Relaxed structures from a DFT study of a Si vacancy near the interface of nitrided SiO2 on the polar faces of 4H-SiC

They can include metastable forms and reference structures, such as a clean host or a free molecule. Learned potentials proposed many of the starting structures, and made any amorphous part.

A periodic cell (C166H6N26O124Si243, charge +2), relaxed in HSE06:
565
Lattice="10.6704 11.089 0 -11.524 11.089 0 -0.4669 -0.38 26.8402" pbc="T T T"
C -3.536 11.789 0.567
C 7.565 11.787 0.56
C 3.291 7.292 0.709
C 0.207 7.944 0.696
C -9.488 13.15 0.729
C 1.605 13.149 0.73
C 2.863 18.381 0.705
C -0.221 19.034 0.695
C -0.964 2.938 0.821
C -4.758 6.518 0.765
C -1.394 14.028 0.82
C -5.185 17.604 0.769
C 1.218 5.058 0.887
N -2.722 8.787 0.914
N 8.376 8.785 0.914
N -5.689 9.567 0.897
N 5.408 9.565 0.896
N -0.552 10.969 0.922
N 10.548 10.969 0.923
N 4.582 12.464 0.95
C 0.789 16.148 0.884
N -1.848 5.823 1.034
N -8.643 10.249 0.968
N 2.452 10.248 0.966
N -6.514 12.466 0.955
N -4.427 14.696 1.001
N 6.672 14.696 0.995
N -7.327 15.372 1.002
N 3.77 15.373 0.998
N -2.276 16.912 1.035
Si -6.069 7.855 1.302
Si 5.029 7.853 1.304
Si 1.994 8.549 1.347
Si -1.05 9.287 1.311
Si -3.993 10.007 1.276
Si 7.106 10.006 1.274
Si -1.794 12.223 1.325
Si 9.306 12.221 1.325
Si 1.567 19.639 1.347
Si -1.475 20.376 1.314
Si 0.769 3.33 1.442
Si 2.949 5.516 1.444
Si -3.05 7.076 1.42
Si -6.956 10.758 1.387
Si 4.141 10.757 1.382
Si -9.943 11.413 1.376
Si 1.152 11.413 1.373
Si -4.841 12.991 1.373
Si 6.259 12.99 1.365
Si -7.761 13.677 1.385
Si 3.335 13.678 1.378
Si 0.339 14.421 1.439
Si 2.521 16.607 1.44
Si -3.477 18.165 1.423
Si -2.319 4.134 1.45
Si -0.159 6.248 1.484
Si -2.748 15.225 1.452
Si -5.68 15.866 1.458
Si 5.418 15.867 1.451
Si -0.587 17.339 1.483
C -6.102 7.774 3.217
C 4.994 7.772 3.218
C 1.993 8.495 3.245
C -0.97 9.238 3.226
C -3.967 10.029 3.205
C 7.13 10.028 3.203
C -1.84 12.223 3.231
C 9.258 12.221 3.23
C 1.566 19.587 3.245
C -1.397 20.327 3.227
C 0.749 3.331 3.31
C -2.265 4.086 3.317
C 2.884 5.563 3.313
C -0.119 6.286 3.335
C -3.118 7.057 3.296
C -6.953 10.733 3.273
C 4.143 10.732 3.268
C -9.943 11.468 3.267
C 1.152 11.468 3.265
C -4.812 12.945 3.264
C 6.286 12.944 3.257
C -7.809 13.679 3.281
C 3.288 13.681 3.274
C 0.32 14.424 3.307
C -2.692 15.177 3.319
C -5.667 15.917 3.324
C 5.432 15.919 3.318
C 2.457 16.656 3.309
C -0.546 17.378 3.335
C -3.546 18.146 3.298
Si 0.301 1.603 3.895
Si 2.456 3.828 3.925
Si -0.548 4.557 3.931
Si -3.538 5.329 3.931
Si 4.584 6.063 3.919
Si 1.592 6.784 3.915
Si -1.408 7.536 3.911
Si -4.398 8.299 3.872
Si 6.698 8.298 3.873
Si -7.387 9.006 3.876
Si 3.711 9.004 3.871
Si 0.723 9.738 3.876
Si -2.259 10.486 3.853
Si 8.839 10.486 3.856
Si -5.246 11.229 3.894
Si 5.852 11.229 3.886
Si -8.236 11.958 3.906
Si 2.862 11.959 3.895
Si -0.127 12.695 3.889
Si -3.116 13.443 3.9
Si 7.982 13.44 3.898
Si -6.096 14.178 3.913
Si 5.004 14.179 3.902
Si 2.029 14.921 3.916
Si -0.977 15.653 3.929
Si -3.967 16.419 3.935
Si 4.158 17.154 3.914
Si 1.164 17.878 3.917
Si -1.835 18.629 3.916
Si 0.296 20.828 3.883
C 0.3 1.604 5.789
C 2.449 3.833 5.812
C -0.547 4.564 5.811
C -3.537 5.326 5.814
C 4.58 6.062 5.809
C 1.588 6.787 5.807
C -1.408 7.534 5.8
C -4.399 8.284 5.783
C 6.692 8.282 5.785
C -7.385 9.005 5.785
C 3.711 9.002 5.782
C 0.728 9.735 5.779
C -2.259 10.48 5.763
C 8.834 10.478 5.765
C -5.244 11.226 5.798
C 5.85 11.226 5.79
C -8.232 11.961 5.802
C 2.865 11.964 5.793
C -0.126 12.699 5.785
C -3.111 13.442 5.795
C 7.986 13.437 5.793
C -6.089 14.181 5.804
C 5.01 14.184 5.792
C 2.022 14.927 5.802
C -0.977 15.663 5.809
C -3.967 16.415 5.817
C 4.156 17.155 5.802
C 1.161 17.883 5.808
C -1.839 18.628 5.804
C 0.299 20.825 5.783
Si 0.737 3.329 6.41
Si -2.263 4.08 6.405
Si 2.878 5.56 6.42
Si -0.128 6.297 6.405
Si -3.117 7.051 6.42
Si -6.101 7.787 6.42
Si 4.993 7.782 6.423
Si 2.009 8.507 6.409
Si -0.98 9.254 6.398
Si -3.965 9.998 6.412
Si 7.128 9.997 6.41
Si -6.953 10.728 6.419
Si 4.144 10.728 6.401
Si -9.941 11.457 6.402
Si 1.155 11.461 6.38
Si -1.835 12.201 6.386
Si 9.263 12.195 6.396
Si -4.814 12.948 6.423
Si 6.282 12.948 6.414
Si -7.793 13.686 6.417
Si 3.307 13.695 6.395
Si 0.308 14.433 6.395
Si -2.69 15.176 6.409
Si -5.67 15.911 6.427
Si 5.428 15.915 6.418
Si 2.451 16.658 6.412
Si -0.556 17.398 6.41
Si -3.546 18.14 6.423
Si 1.581 19.605 6.425
Si -1.407 20.348 6.415
C -1.409 1.099 8.278
C 0.737 3.329 8.296
C -2.27 4.083 8.281
C -5.246 4.824 8.31
C 2.878 5.561 8.306
C -0.133 6.298 8.286
C -3.111 7.046 8.321
C -6.099 7.783 8.315
C 4.985 7.777 8.324
C -9.09 8.515 8.325
C 2.002 8.503 8.316
C -0.974 9.252 8.301
C -3.957 9.994 8.316
C 7.121 9.994 8.309
C -6.949 10.727 8.321
C 4.14 10.728 8.307
C -9.937 11.451 8.285
C 1.158 11.459 8.281
C -1.833 12.197 8.273
C 6.277 12.949 8.308
C -4.81 12.951 8.318
C -7.785 13.69 8.298
C 3.314 13.701 8.279
C 0.306 14.44 8.283
C -2.694 15.18 8.287
C -5.674 15.91 8.32
C 2.454 16.659 8.294
C -0.562 17.405 8.29
C -3.547 18.136 8.321
C -1.408 20.351 8.312
Si 1.613 13.203 8.825
Si -1.005 2.83 8.862
Si -3.967 3.591 8.929
Si 1.164 5.083 8.885
Si -1.83 5.795 8.924
Si -4.824 6.548 8.938
Si 0.29 8.006 8.929
Si -2.676 8.769 8.945
Si 8.41 8.774 8.943
Si 5.417 9.494 8.948
Si 2.441 10.219 8.899
Si -11.638 10.983 8.936
Si -0.561 10.974 8.883
Si -3.531 11.719 8.94
Si 7.558 11.716 8.933
Si -6.519 12.455 8.943
Si 4.57 12.458 8.927
Si -9.483 13.161 8.886
Si -1.429 13.932 8.86
Si -4.389 14.684 8.939
Si -7.376 15.412 8.949
Si 3.721 15.428 8.937
Si 0.739 16.202 8.881
Si -2.257 16.899 8.934
Si -5.254 17.636 8.948
Si -7.805 7.289 8.952
Si 3.282 7.275 8.962
Si -5.666 9.497 8.951
Si -8.661 10.237 8.956
Si -0.135 19.118 8.951
C -1.014 2.823 10.713
C -9.466 13.148 10.748
C 1.628 13.199 10.706
C -1.426 13.924 10.717
C 0.741 16.214 10.745
C -3.966 3.592 10.826
C 1.165 5.088 10.751
C -1.827 5.783 10.829
C -4.818 6.546 10.835
C 6.262 6.551 10.847
C 0.275 7.982 10.839
C 8.402 8.784 10.841
C -11.63 10.991 10.844
C -0.54 10.972 10.827
C -3.505 11.724 10.846
C 7.552 11.719 10.833
C -6.512 12.456 10.841
C 4.55 12.456 10.828
C -4.376 14.689 10.837
C 3.719 15.428 10.848
C -2.254 16.895 10.839
C -7.808 7.284 10.859
C 3.252 7.277 10.89
C -2.646 8.776 10.859
C -5.653 9.488 10.857
C 5.387 9.49 10.857
C -8.658 10.231 10.869
C 2.414 10.211 10.854
C -7.373 15.416 10.86
C -0.148 19.117 10.862
Si 0.734 3.312 11.137
Si 1.167 11.504 11.113
Si 0.302 14.454 11.132
Si -1.392 1.134 11.436
Si -2.237 4.045 11.428
Si -3.103 7.034 11.42
Si -1.791 12.239 11.445
Si -4.804 12.963 11.446
Si 6.265 12.959 11.433
Si -2.652 15.158 11.439
Si -3.544 18.142 11.439
Si -5.232 4.824 11.469
Si 2.84 5.525 11.484
Si -0.126 6.236 11.474
Si -6.101 7.759 11.491
Si 4.966 7.754 11.495
Si -9.109 8.504 11.485
Si 1.931 8.48 11.491
Si -0.927 9.241 11.484
Si -3.944 9.999 11.466
Si 7.1 10.001 11.456
Si -6.937 10.727 11.464
Si 4.12 10.739 11.46
Si -9.925 11.478 11.503
Si -7.809 13.683 11.462
Si 3.292 13.709 11.451
Si -5.656 15.912 11.481
Si 2.423 16.652 11.479
Si -0.55 17.382 11.486
Si -1.413 20.375 11.479
C 0.734 3.295 12.863
C 0.351 14.437 12.857
C -1.384 1.156 13.337
C -2.208 4.023 13.347
C -3.099 7.039 13.281
C 7.048 10.013 13.342
C -4.787 12.965 13.316
C 6.223 12.965 13.302
C -3.549 18.151 13.304
C -5.199 4.833 13.383
C 2.824 5.475 13.42
C -0.143 6.187 13.444
C -6.11 7.734 13.413
C 4.897 7.732 13.412
C -9.126 8.497 13.369
C 1.782 8.496 13.427
C -0.777 9.241 13.449
C -3.894 9.998 13.355
C -6.918 10.708 13.354
C 3.998 10.738 13.354
C -1.675 12.226 13.353
C -7.816 13.691 13.372
C 3.251 13.74 13.355
C -2.592 15.13 13.36
C -5.612 15.919 13.396
C 2.41 16.635 13.413
C -0.555 17.355 13.437
C -1.433 20.408 13.389
C -9.917 11.496 13.492
Si 0.358 1.807 13.889
Si -2.714 2.335 13.917
Si 2.21 3.696 13.881
Si -0.388 4.321 13.889
Si -3.444 5.304 13.908
Si -1.433 7.486 13.945
Si -7.405 8.989 13.931
Si 3.597 8.996 13.932
Si 8.762 10.549 13.95
Si 5.755 11.26 13.95
Si 0.06 12.973 13.919
Si -3.054 13.431 13.936
Si 1.814 14.899 13.867
Si -0.777 15.491 13.889
Si -3.851 16.416 13.927
Si -4.377 8.261 13.97
Si 6.655 8.266 13.971
Si -2.184 10.53 13.995
Si -5.216 11.243 13.951
Si -8.163 11.966 14.007
Si 2.79 12.079 14.032
Si -6.075 14.208 13.996
Si 4.989 14.224 13.992
Si -1.863 18.68 13.96
Si 4.546 5.947 14.059
Si -6.535 5.982 14.053
Si 1.539 6.618 14.099
C 0.577 9.104 14.127
Si -10.385 9.744 14.069
Si 1.139 17.847 14.083
C 0.73 3.27 15.179
C 0.372 14.466 15.178
H -4.366 8.242 15.448
O -3.175 5.417 15.525
H 6.663 8.252 15.45
O -7.61 8.945 15.55
N 0.653 9.188 15.481
O -3.55 16.537 15.534
O -2.758 2.184 15.552
N -1.668 7.731 15.637
O 3.467 8.912 15.552
O -2.492 10.719 15.609
O 8.481 10.735 15.576
O -7.847 12.05 15.625
O 3.134 12.097 15.642
O -3.07 13.252 15.567
O 4.538 5.656 15.694
N -5.181 11.496 15.689
N 5.8 11.511 15.684
N 4.908 14.203 15.748
O 4.124 16.776 15.688
N -2.026 18.871 15.669
N -6.118 14.186 15.753
N 0.306 20.517 15.807
N 1.636 6.714 15.87
N 1.211 17.894 15.858
Si 2.122 8.352 16.23
Si -3.566 11.832 16.205
Si 7.433 11.845 16.187
H 0.713 3.239 16.266
Si -8.967 8.447 16.291
Si -6.435 12.548 16.295
Si 4.572 12.576 16.3
H 0.369 14.42 16.265
Si -2.156 6.274 16.431
Si -2.522 17.408 16.432
Si -0.701 8.737 16.622
O -0.772 5.415 16.685
Si -6.496 15.573 16.739
Si 4.569 15.599 16.738
O -1.146 16.537 16.677
Si -1.046 19.869 16.695
Si 0.568 6.218 17.18
Si 0.192 17.354 17.179
O -0.007 7.677 17.627
O -4.978 5.175 17.708
O -2.892 6.762 17.747
O -1.133 9.798 17.732
O -5.391 16.272 17.701
O -0.402 18.775 17.714
O -8.521 8.444 17.817
O 2.381 8.631 17.752
O -3.591 11.949 17.778
O 7.423 11.975 17.758
O -7.582 15.004 17.837
O 3.482 15.043 17.844
O -3.281 17.843 17.756
O -1.742 20.8 17.813
O -6.595 12.599 17.905
O 4.412 12.62 17.909
Si -4.237 6.343 18.539
Si -4.629 17.431 18.531
O 1.125 5.673 18.608
O 0.732 16.752 18.604
O -5.147 7.668 18.701
O 5.988 7.674 18.691
O 0.291 0.667 18.816
Si -7.506 13.66 18.76
Si 3.545 13.708 18.777
O -0.184 11.827 18.895
O -8.99 13.068 18.963
O 2.052 13.144 19.008
Si -1.051 10.49 19.206
Si 10.016 10.492 19.206
Si 2.404 8.929 19.332
O -5.109 10.332 19.297
O 6.018 10.338 19.305
Si -3.898 11.413 19.266
Si 7.177 11.477 19.267
Si -8.645 8.855 19.361
O -9.027 10.423 19.39
O 2.053 10.5 19.447
Si -9.8 11.834 19.574
Si 1.262 11.907 19.636
Si -5.583 8.833 19.744
Si 5.514 8.841 19.711
O -2.553 10.651 19.684
O 8.57 10.86 19.745
O 3.911 8.764 19.844
O -3.66 5.804 19.935
O -4.076 16.883 19.935
Si 0.662 6.398 20.036
O 1.389 7.869 20.031
O -7.169 8.753 19.99
Si 0.252 17.461 20.029
O -0.969 6.217 20.114
O 6.97 12.818 20.133
O -1.381 17.283 20.118
O 0.983 18.928 20.079
O -4.03 12.743 20.159
O -6.877 13.862 20.221
O 4.197 13.893 20.23
O -0.355 9.853 20.558
O -0.814 20.927 20.552
O -2.174 3.877 20.847
Si -2.298 5.503 20.758
O -2.579 14.946 20.832
Si -2.709 16.573 20.751
O -4.886 8.472 21.143
O 6.118 8.476 21.151
O -10.119 11.972 21.167
O 0.954 12.014 21.23
Si -3.186 2.7 21.334
Si -3.57 13.763 21.34
O 1.192 5.711 21.397
O 0.765 16.756 21.397
Si -6.374 13.687 21.746
Si -10.898 10.694 21.828
Si 4.703 13.707 21.753
Si 0.21 10.697 21.855
O -4.946 14.441 21.873
O 6.121 14.478 21.893
O 7.607 10.398 22.131
O -2.523 6.103 22.227
O -3.49 10.433 22.15
O -6.071 12.151 22.175
O 5.019 12.17 22.178
O -2.948 17.156 22.227
O -2.467 1.821 22.487
Si -4.478 9.213 22.502
Si 6.593 9.204 22.495
O -2.839 12.921 22.517
O -0.584 0.053 22.771
O -9.844 9.932 22.794
O 1.282 9.931 22.796
O -1.005 11.096 22.807
O -7.501 14.211 22.758
O 3.565 14.212 22.762
Si 1.302 5.786 23.007
Si -2.555 11.408 23.023
Si 8.527 11.404 22.989
Si 0.867 16.868 23.003
O -5.755 9.811 23.279
O 5.347 9.831 23.298
O 7.342 8.129 23.388
O -3.727 8.159 23.419
O 1.859 4.367 23.496
Si -3.358 6.604 23.495
O 2.344 6.925 23.468
O 1.413 15.456 23.532
Si -3.789 17.672 23.484
O 1.914 18.005 23.46
Si -6.234 11.321 23.555
Si 4.866 11.341 23.561
O -4.696 5.717 23.686
O -5.121 16.777 23.691
O -0.084 6.103 23.76
O -0.518 17.2 23.755
O -7.796 11.299 23.873
O 3.306 11.316 23.886
Si 3.2 3.663 24.027
Si 2.762 14.757 24.041
Si -9.067 10.363 24.156
Si 2.045 10.368 24.166
O -2.922 11.089 24.581
O 8.164 11.089 24.551
O -6.516 7.325 24.694
O 4.592 7.318 24.693
O 4.193 4.688 24.784
Si -5.806 5.874 24.838
Si 5.295 5.863 24.841
O -2.449 6.538 24.808
Si -8.111 7.528 24.798
Si 2.999 7.531 24.804
O -5.389 11.957 24.803
O 5.709 11.982 24.807
O 3.772 15.779 24.781
O -2.881 17.635 24.801
O -8.55 9.056 24.926
O 2.569 9.063 24.933
Si -0.968 6.046 25.113
O -10.008 11.233 25.131
O 1.088 11.234 25.13
O -8.875 13.636 25.062
O 2.221 13.638 25.079
Si -1.4 17.139 25.108
O -0.04 2.174 25.232
O -0.475 13.26 25.232
O -2.807 2.353 25.365
O -3.247 13.444 25.371
O -1.121 4.472 25.495
Si -3.927 11.951 25.53
Si 7.178 11.952 25.52
O -1.556 15.563 25.49
Si 1.437 1.662 25.688
Si 1.003 12.752 25.69
Si -1.354 2.91 25.843
Si -1.789 14.002 25.84
O 2.546 6.724 26.145
O -0.294 7.137 26.146
O 2.114 17.81 26.143
O -0.726 18.226 26.145
O -4.99 5.879 26.226
O -5.417 16.958 26.231
H 0.79 4.683 26.638
H 0.359 15.776 26.635
